a-Hf–Al–Si–La–O–N (12.6 at.% Hf, 11.5 at.% Al, 10.7 at.% Si, 2.2 at.% La, 54.8 at.% O and 8.2 at.% N); r²SCAN+rVV10 (remark: a learned potential made the glass; this method failed its lab check; its conductivities tend to be low); k_AF (T = 100 K) 0.338 W m⁻¹ K⁻¹; k_AF (T = 150 K) 0.487 W m⁻¹ K⁻¹; k_AF (T = 200 K) 0.601 W m⁻¹ K⁻¹; k_AF (T = 250 K) 0.686 W m⁻¹ K⁻¹; k_AF (T = 400 K) 0.834 W m⁻¹ K⁻¹; k_AF (T = 500 K) 0.883 W m⁻¹ K⁻¹